We ran DFT-HSE06 on Al2Ga2GeO8 [C2/m] (remark: doubtful: it includes the strain energy of another functional's geometry) and found that its energy of mixing from Ga4GeO8 and Al4GeO8 in the C2/m structure is 12.55 meV/atom.